Calculations on In2Al5P3As4 (R3m) with DFT (PBEsol) yield a bulk modulus of 72 GPa. Calculations on Cu2CdSiS2Se2 (Fmm2) with GW (G0W0@r2SCAN) yield a calculated band gap of 1.41 eV. Calculations on 10H-ZnS (P63mc) with DFT (PBEsol) yield a lowest optical phonon at the zone centre (negative if imaginary) of 27.28 cm⁻¹, a mean electronic relative permittivity of 6.083, a long-wavelength refractive index (mean over directions) of 2.466 and a birefringence (extraordinary less ordinary index) of 0.004. In the lab, ZnS (cubic, F-43m) shows an electronic permittivity of 5.1 (298 K) and a refractive index of 2.3 (at 1060 nm, 298 K). In the lab, ZnS (wurtzite, P63mc) shows a size of the birefringence of 0.004 (single crystal, at 1400 nm). With PET-MAD-S 1.6 (machine-learned potential), we obtain for InGa4AlP6 (P3m1) a bulk modulus of 77 GPa.